Task: estimate the PET-OMat-S (machine-learned potential) result for PbSi₄C₅ (space group No. 160).
Answer: elastic constant C44 108.8 GPa

Task: estimate the GFN1-xTB (tight binding) result for Ga2Al4PAs5 (space group P3m1).
Answer: elastic constant C44 26.18 GPa

Q: What does PET-MAD-S 1.6 (machine-learned potential) give for HfZrCN (space group No. 156)?
A: The elastic constant C44 is 105.7 GPa.

Q: What does PBE+D3(BJ) give for Ga2TeSe (space group P-6m2)?
A: The elastic constant C44 is 11.83 GPa and the Hill-averaged Poisson ratio is 0.232.

Task: estimate the PET-MAD-S 1.6 (machine-learned potential) result for Ta₄Zn₅ (space group No. 139).
Answer: elastic constant C44 86.30 GPa and Hill-averaged Poisson ratio 0.302

Q: What does PET-MAD-S 1.6 (machine-learned potential) give for ordered Sn₀.₂Ge₀.₈S₀.₂Te₀.₈ (space group No. 160)?
A: The elastic constant C44 is 29.05 GPa, the Hill-averaged Poisson ratio is 0.210, the longitudinal sound speed in the polycrystalline material is 3.187 km s⁻¹, the transverse elastic wave velocity in the polycrystal is 1.930 km s⁻¹ and the Debye temperature ΘD from the average sound velocity is 210.2 K.

Q: What does EAM (force field) give for Au₄Ag (space group No. 166)?
A: The elastic constant C44 is 25.16 GPa.

Task: estimate the EAM (force field) result for Fe₂Co₃Ni₃ (space group No. 99).
Answer: elastic constant C44 107.6 GPa

Task: estimate the MACE-MPA-0 (machine-learned potential) result for Sr₃Ti₂RuO₉ (space group No. 164).
Answer: elastic constant C44 82.38 GPa, Hill-averaged Poisson ratio 0.289, longitudinal sound speed in the polycrystalline material 7.135 km s⁻¹, transverse elastic wave velocity in the polycrystal 3.887 km s⁻¹ and Debye temperature ΘD from the average sound velocity 557.7 K

Task: estimate the PET-OMat-S (machine-learned potential) result for ordered CrMo₀.₇₅W₀.₂₅N₂ (space group No. 164).
Answer: elastic constant C44 248.8 GPa, highest Γ-point phonon frequency of the simulation cell 616.2 cm^-1, Hill-averaged Poisson ratio 0.221, longitudinal sound speed in the polycrystalline material 7.641 km s⁻¹, transverse elastic wave velocity in the polycrystal 4.576 km s⁻¹ and Debye temperature ΘD from the average sound velocity 717.3 K

Task: estimate the PET-OMat-S (machine-learned potential) result for Ag₅Bi (space group No. 155).
Answer: elastic constant C44 21.71 GPa and highest Γ-point phonon frequency of the simulation cell 131.2 cm^-1

Q: What does PET-OMat-S (machine-learned potential) give for HfWN₂ (space group No. 187)?
A: The elastic constant C44 is 171.6 GPa and the Hill-averaged Poisson ratio is 0.243.

Task: estimate the PET-MAD-S 1.6 (machine-learned potential) result for Th₂Zn (space group No. 140).
Answer: elastic constant C44 27.87 GPa, Hill-averaged Poisson ratio 0.323, longitudinal sound speed in the polycrystalline material 3.032 km s⁻¹, transverse elastic wave velocity in the polycrystal 1.549 km s⁻¹ and Debye temperature ΘD from the average sound velocity 172.9 K

Task: estimate the MACE-MPA-0 (machine-learned potential) result for ScCu₂InO₄ (space group No. 164).
Answer: elastic constant C44 15.24 GPa, Hill-averaged Poisson ratio 0.366, longitudinal sound speed in the polycrystalline material 5.684 km s⁻¹, transverse elastic wave velocity in the polycrystal 2.611 km s⁻¹ and Debye temperature ΘD from the average sound velocity 365.8 K

Q: What does MACE-MPA-0 (machine-learned potential) give for ordered Mg₀.₅Cd₀.₅Te (space group No. 122)?
A: The elastic constant C44 is 17.30 GPa, the Hill-averaged Poisson ratio is 0.338, the longitudinal sound speed in the polycrystalline material is 3.260 km s⁻¹, the transverse elastic wave velocity in the polycrystal is 1.613 km s⁻¹ and the Debye temperature ΘD from the average sound velocity is 163.8 K.

Task: estimate the EAM (force field) result for CoAl₆ (space group No. 139).
Answer: elastic constant C44 37.07 GPa, Hill-averaged Poisson ratio 0.322, longitudinal sound speed in the polycrystalline material 6.128 km s⁻¹, transverse elastic wave velocity in the polycrystal 3.139 km s⁻¹ and Debye temperature ΘD from the average sound velocity 417.3 K

Q: What does PET-OMAD-S (machine-learned potential) give for Hf₃Nb₂C₅ (space group No. 166)?
A: The elastic constant C44 is 194.4 GPa and the Hill-averaged Poisson ratio is 0.233.

Q: What does SevenNet-0 (machine-learned potential) give for CuZnSe₂ (space group No. 160)?
A: The elastic constant C44 is 10.40 GPa, the Hill-averaged Poisson ratio is 0.403, the longitudinal sound speed in the polycrystalline material is 3.802 km s⁻¹, the transverse elastic wave velocity in the polycrystal is 1.532 km s⁻¹ and the Debye temperature ΘD from the average sound velocity is 183.3 K.

Task: estimate the MACE-MPA-0 (machine-learned potential) result for Ta₂Nb₂C₃ (space group No. 160).
Answer: elastic constant C44 31.65 GPa

Task: estimate the PET-OMat-S (machine-learned potential) result for Fe₅Rh₂Pd₃ (space group No. 123).
Answer: elastic constant C44 98.27 GPa and highest Γ-point phonon frequency of the simulation cell 240.6 cm^-1

Task: estimate the MACE-MPA-0+D3(BJ) (machine-learned potential) result for ordered In₀.₅Ga₀.₅Te₀.₂₅S₀.₇₅ (space group No. 160) (remark: doubtful: the cell is unstable against strain in DFT).
Answer: elastic constant C44 13.83 GPa and Hill-averaged Poisson ratio 0.247

Task: estimate the MACE-MPA-0 (machine-learned potential) result for NbNiSi (space group P42/mmc).
Answer: elastic constant C44 33.18 GPa, Hill-averaged Poisson ratio 0.383, longitudinal sound speed in the polycrystalline material 5.479 km s⁻¹, transverse elastic wave velocity in the polycrystal 2.386 km s⁻¹ and Debye temperature ΘD from the average sound velocity 322.9 K

Q: What does MACE-MPA-0 (machine-learned potential) give for FeCo₄ (space group No. 139)?
A: The elastic constant C44 is 125.4 GPa, the Hill-averaged Poisson ratio is 0.307, the longitudinal sound speed in the polycrystalline material is 5.436 km s⁻¹, the transverse elastic wave velocity in the polycrystal is 2.866 km s⁻¹ and the Debye temperature ΘD from the average sound velocity is 426.2 K.

Q: What does PET-OMAD-S (machine-learned potential) give for LiAg₂ (space group No. 164)?
A: The elastic constant C44 is 23.13 GPa, the Hill-averaged Poisson ratio is 0.310, the longitudinal sound speed in the polycrystalline material is 3.748 km s⁻¹, the transverse elastic wave velocity in the polycrystal is 1.965 km s⁻¹ and the Debye temperature ΘD from the average sound velocity is 259.6 K.

Task: estimate the DFT-PBE result for In₃P₂As (space group No. 119).
Answer: elastic constant C44 38.68 GPa

Q: What does MACE-MPA-0 (machine-learned potential) give for ordered Al₀.₅In₀.₅GaO₃ (space group No. 146)?
A: The elastic constant C44 is 72.32 GPa, the highest Γ-point phonon frequency of the simulation cell is 644.2 cm^-1, the formation energy referenced to the R3 phases of AlIn₃O₆ and AlGa₃O₆ is 14.95 meV atom⁻¹, the Hill-averaged Poisson ratio is 0.307, the longitudinal sound speed in the polycrystalline material is 7.014 km s⁻¹ and the transverse elastic wave velocity in the polycrystal is 3.704 km s⁻¹.

Q: What does DFT-PBEsol give for ordered Na₀.₅K₀.₅Cl (space group No. 123)?
A: The elastic constant C44 is 7.94 GPa, the Hill-averaged Poisson ratio is 0.271, the longitudinal sound speed in the polycrystalline material is 4.257 km s⁻¹, the transverse elastic wave velocity in the polycrystal is 2.387 km s⁻¹ and the Debye temperature ΘD from the average sound velocity is 265.3 K.

Q: What does PET-OMat-S (machine-learned potential) give for Ca₂Pb₃Sn₂Sb (space group No. 115)?
A: The elastic constant C44 is 14.39 GPa, the highest Γ-point phonon frequency of the simulation cell is 154.0 cm^-1 and the formation energy referenced to the P4̄m2 phases of Ca₂Pb₃Sn₃ and Ca₂Pb₃Sb₃ is 3.462 meV atom⁻¹.

Q: What does MACE-MPA-0+D3(BJ) (machine-learned potential) give for ordered Mg₀.₁₂₅Cd₀.₃₇₅Zn₀.₅O (space group No. 156)?
A: The elastic constant C44 is 21.46 GPa, the highest Γ-point phonon frequency of the simulation cell is 551.3 cm^-1, the formation energy referenced to the P3m1 phases of CdZnO₂ and MgZnO₂ is 0.146 meV atom⁻¹, the Hill-averaged Poisson ratio is 0.390, the longitudinal sound speed in the polycrystalline material is 5.080 km s⁻¹ and the transverse elastic wave velocity in the polycrystal is 2.161 km s⁻¹.

Q: What does SevenNet-0 (machine-learned potential) give for InGa4As5 (space group I-4)?
A: The elastic constant C44 is 27.56 GPa, the Hill-averaged Poisson ratio is 0.309 and the Vickers hardness HV from an empirical formula is 3.516 GPa.

Task: estimate the MACE-MPA-0 (machine-learned potential) result for RhCo (space group No. 187).
Answer: elastic constant C44 97.79 GPa

Q: What does PET-OMAD-S (machine-learned potential) give for ordered RuGa₀.₅Al₀.₅ (space group No. 123)?
A: The elastic constant C44 is 117.9 GPa, the Hill-averaged Poisson ratio is 0.301, the longitudinal sound speed in the polycrystalline material is 5.966 km s⁻¹, the transverse elastic wave velocity in the polycrystal is 3.184 km s⁻¹ and the Debye temperature ΘD from the average sound velocity is 447.5 K.